First-principles data

gaseous MoCl2(NEtMe), name: dichloro(ethylmethylamido)molybdenum by ωB97M-V//ωB97X-D3(BJ) (remark: not checked against measurements) => adiabatic ionisation energy to the rearranged cation 7.69 eV
gaseous SiMeF(NHSiMe3), name: fluoro(methyl)(trimethylsilylamido)silicon by ωB97M-V//ωB97X-D3(BJ) (remark: not checked against measurements) => adiabatic ionization energy (AIE) 5.86 eV
gaseous GeFI, name: fluoroiodogermylene by r2SCAN-D4//ωB97X-D3(BJ) (remark: not checked against measurements) => adiabatic ionization energy (AIE) 9.43 eV, EA_adiab 1.49 eV
gaseous AlCl2(NHMe), name: dichloro(methylamido)aluminium by CCSD(T)//ωB97X-D3(BJ) (remark: not checked against measurements) => adiabatic ionization energy (AIE) 9.07 eV, EA_adiab 0.62 eV, anion vertical detachment energy 1.75 eV
gaseous BMe2, name: dimethylboron by ωB97M-V//ωB97X-D3(BJ) => adiabatic ionization energy (AIE) 5.87 eV
gaseous AlMe(tBu), name: (tert-butyl)(methyl)aluminium by r2SCAN-D4//ωB97X-D3(BJ) => adiabatic ionization energy (AIE) 6.11 eV
gaseous Zn(NEt2), name: (diethylamido)zinc by ωB97M-V//ωB97X-D3(BJ) (remark: not checked against measurements; the ion is at best metastable) => adiabatic ionization energy (AIE) 7.10 eV
gaseous Rh(OH), name: hydroxorhodium by PBE0-D3(BJ)//ωB97X-D3(BJ) (remark: not checked against measurements; a ground state's spin is unsure) => adiabatic ionization energy (AIE) 8.28 eV, EA_adiab 0.99 eV
gaseous GaEt2Cl, name: chlorodiethylgallium by r2SCAN-D4//ωB97X-D3(BJ) (remark: not checked against measurements) => adiabatic ionization energy (AIE) 8.43 eV, EA_adiab 0.59 eV, anion vertical detachment energy 1.54 eV
gaseous CFClI, name: chlorofluoroiodomethyl radical by CCSD(T)//ωB97X-D3(BJ) => adiabatic ionization energy (AIE) 7.88 eV
gaseous AlHI, name: hydridoiodoaluminium by B2GP-PLYP-D3(BJ)//ωB97X-D3(BJ) => adiabatic ionization energy (AIE) 7.08 eV
gaseous Mo(MeCp)(CO)2, name: dicarbonyl(methylcyclopentadienyl)molybdenum by r2SCAN-D4//ωB97X-D3(BJ) (remark: a ground state's spin is unsure) => adiabatic ionization energy (AIE) 6.90 eV
gaseous CH2BrI, name: bromoiodomethane by ωB97M-V//ωB97X-D3(BJ) (remark: not checked against measurements) => adiabatic ionisation energy to the rearranged cation 9.47 eV, adiabatic electron affinity EA_ad (anion fragments into a weakly bound complex) 1.13 eV
gaseous CH2FCH2F, name: 1,2-difluoroethane by r2SCAN-D4//ωB97X-D3(BJ) => adiabatic ionization energy (AIE) 10.97 eV
gaseous GeH3Cl, name: chlorogermane by r2SCAN-D4//ωB97X-D3(BJ) (remark: not checked against measurements) => adiabatic ionization energy (AIE) 10.78 eV, EA_adiab 0.30 eV, anion vertical detachment energy 2.21 eV
gaseous Pt(CO)(PF3), name: carbonyl(trifluorophosphine)platinum by ωB97M-V//ωB97X-D3(BJ) (remark: not checked against measurements) => adiabatic ionization energy (AIE) 8.44 eV
gaseous CF3CF by ωB97M-V//ωB97X-D3(BJ) (remark: not checked against measurements) => adiabatic ionization energy (AIE) 10.37 eV
gaseous S(O)H2, name: dihydridooxosulfur by PBE0-D3(BJ)//ωB97X-D3(BJ) (remark: not checked against measurements) => adiabatic ionization energy (AIE) 9.92 eV, adiabatic electron affinity EA_ad (anion fragments into a weakly bound complex) 0.82 eV, vertical detachment energy of the anion (weakly bound fragments) 3.05 eV
gaseous Nb(vinyl)Cl3, name: trichloro(vinyl)niobium by ωB97M-V//ωB97X-D3(BJ) (remark: not checked against measurements) => adiabatic ionisation energy to the rearranged cation 7.39 eV
gaseous tmeda, name: tetramethylethylenediamine by r2SCAN-D4//ωB97X-D3(BJ) => adiabatic ionization energy (AIE) 6.60 eV
gaseous GaMe2(iBu), name: isobutyldimethylgallium by ωB97M-V//ωB97X-D3(BJ) (remark: not checked against measurements) => adiabatic ionization energy (AIE) 8.03 eV
gaseous RuO2, name: ruthenium dioxide by B2GP-PLYP-D3(BJ)//ωB97X-D3(BJ) (remark: not checked against measurements) => adiabatic ionization energy (AIE) 10.09 eV, vertical first electron affinity 1.95 eV, EA_adiab 2.12 eV, anion vertical detachment energy 2.03 eV
gaseous SiClI3, name: chlorotriiodosilane by ωB97M-V//ωB97X-D3(BJ) (remark: not checked against measurements) => adiabatic ionisation energy to the rearranged cation 9.29 eV, vertical first electron affinity 0.58 eV, EA_adiab 1.67 eV, anion vertical detachment energy 2.75 eV
gaseous InCl(OiPr), name: chloro(isopropoxo)indium by PBE0-D3(BJ)//ωB97X-D3(BJ) (remark: not checked against measurements; the ion is at best metastable) => adiabatic ionization energy (AIE) 7.48 eV
gaseous Rh(CO)(CNMe), name: carbonyl(methyl isocyanide)rhodium by B2GP-PLYP-D3(BJ)//ωB97X-D3(BJ) (remark: not checked against measurements; a ground state's spin is unsure) => adiabatic ionization energy (AIE) 7.00 eV
gaseous MeOH, name: methanol by r2SCAN-D4//ωB97X-D3(BJ) => adiabatic ionization energy (AIE) 10.38 eV
gaseous SiF2Br, name: bromodifluorosilyl radical by B2GP-PLYP-D3(BJ)//ωB97X-D3(BJ) => adiabatic ionization energy (AIE) 8.37 eV
gaseous Ti(NCO)3, name: tris(isocyanato)titanium by ωB97M-V//ωB97X-D3(BJ) (remark: not checked against measurements) => adiabatic ionization energy (AIE) 8.43 eV
gaseous IrClBr2, name: dibromochloroiridium by ωB97M-V//ωB97X-D3(BJ) (remark: not checked against measurements; a ground state's spin is unsure) => adiabatic ionization energy (AIE) 9.43 eV, EA_adiab 3.55 eV, anion vertical detachment energy 3.68 eV
gaseous C5Me5, name: pentamethylcyclopentadienyl radical by r2SCAN-D4//ωB97X-D3(BJ) => adiabatic ionization energy (AIE) 6.61 eV
gaseous W(CO)4(PH3), name: tetracarbonyl(phosphine)tungsten by ωB97M-V//ωB97X-D3(BJ) (remark: not checked against measurements; far from the other functionals) => adiabatic ionization energy (AIE) 7.36 eV
gaseous Cu(NH2)(acac), name: (acetylacetonato)(amido)copper by ωB97M-V//ωB97X-D3(BJ) (remark: not checked against measurements; a ground state's spin is unsure; spin-contaminated) => adiabatic ionization energy (AIE) 7.97 eV